First-principles data

We ran B2GP-PLYP-D3(BJ)//ωB97X-D3(BJ) on the gas-phase ion-pair formation e⁻ + GeMe2I → GeMe2⁺ + I⁻ + e⁻ (remark: not checked against measurements) and found that its thermochemical onset at 0 K is 6.87 eV.
When single Fe atom on free-standing monolayer 1H-MoS2 with one S of the top layer substituted by O is calculated with HSE06+rVV10 on r2SCAN+rVV10 geometries (remark: the same calculation in r2SCAN+rVV10 missed its lab check), the Eb at the lowest-energy site, relative to the free atom (positive = bound) is 1.06 eV, the saddle-point energy for passing through, measured from the free-atom limit is 1.74 eV, the energy of the lowest-energy site referenced to the adatom on the pristine sheet is -0.02 eV and the energy of the penetration transition state referenced to the adatom on the pristine sheet is 2.78 eV.
We ran ωB97M-V//ωB97X-D3(BJ) on the gas-phase dissociation BMe2(O2CH)⁺ → BMe2 + O2CH⁺ (rearranged) (remark: not checked against measurements) and found that its energy of dissociation at 0 K is 3.41 eV.
When the gas-phase reaction [Cu(NEtMe)]2 → 2 Cu(NEtMe) is calculated with a collision-limit estimate on ωB97M-V//PBE0-D3(BJ) (remark: not checked against measurements), the log10 of an upper bound on the high-pressure rate constant in s⁻¹ at 200 °C is -7.2, the log10 of an upper bound on the high-pressure rate constant in s⁻¹ at 300 °C is -2.4 and the log10 of an upper bound on the high-pressure rate constant in s⁻¹ at 400 °C is 1.0.
We ran harmonic transition-state theory on rev-vdW-DF2 on the conversion of adsorbed CH3NCH2 and adsorbed oxygen into adsorbed CH3NCH and adsorbed OH on Cu(111) (remark: this method missed its lab check on barriers; a lower minimum lies just before the saddle) and found that its log10 k_fwd (s⁻¹ per site, unit coverages) at 200 °C is 5.9, its log10 k_fwd (s⁻¹ per site, unit coverages) at 300 °C is 7.0 and its log10 k_fwd (s⁻¹ per site, unit coverages) at 400 °C is 7.8.
We ran PBEsol on wurtzite AlN with Sc on 25% of the cation sites ((0001) film at 0% biaxial strain, one quasi-random Al36Sc12N48 cell, single domain) (remark: not checked against measurements) and found that its C11 is 313 GPa, its C12 is 146 GPa, its C13 is 128 GPa, its C33 is 224 GPa and its C44 is 99 GPa.
We ran HSE06 + transition-state theory with r2SCAN prefactors on hydrogen interstitial in low-density a-InGaZnO4 with a density of 4.75 g cm⁻³ (S8 (168-atom structural model)) (remark: a learned potential made the glass; the activation energy is too high, to judge by measurements) and found that its log10 D (cm²/s) at 100 °C, q = +1 is -26.4, its log10 D (cm²/s) at 200 °C, q = +1 is -21.3, its log10 D (cm²/s) at 300 °C, q = +1 is -17.9 and its log10 D (cm²/s) at 400 °C, q = +1 is -15.6.
We ran optB88-vdW//rev-vdW-DF2 on SiClCH3(a) → SiCH3(a) + Cl(a) on the Mo(110) facet (remark: the same calculation in rev-vdW-DF2 missed its lab check; the saddle is mainly another motion than the bond's breaking) and found that its activation barrier relative to the adsorbed reactant is 0.00 eV.